Within LC-ωPBE-D3(BJ)/SMD//B3LYP-D4, the aqueous cleavage of the Si-Ge bond of Si(OSiH3)2(GeH3)-GeH3 (a cluster model of SiGe under its native oxide) by HF (3 further explicit waters, etchant at 1 mol/L, associative path) (remark: this method missed its lab check) is found to have a Gibbs energy of the reactant complex relative to the separated reactants (25 °C) of 30.8 kJ/mol, a Gibbs energy of the first transition state relative to the separated reactants (Si-F forms and 2 H transfers, 25 °C) of 50.9 kJ/mol, a Gibbs energy of the first intermediate relative to the separated reactants (adduct, 25 °C) of 47.8 kJ/mol, a Gibbs energy of the second transition state relative to the separated reactants (Si-Ge breaks, 25 °C) of 76.6 kJ/mol, a Gibbs energy of the second intermediate relative to the separated reactants (with the bond broken and a new group on the center, 25 °C) of 48.3 kJ/mol and a Gibbs energy of the product complex relative to the separated reactants (25 °C) of -77.9 kJ/mol.

SiF₂ adsorbed on the clean Ir(111) surface (coverage 0.98 per nm², intact) was studied in vdW-DF2, where its shortest bond from adsorbate Si to surface Ir equals 2.39 Å.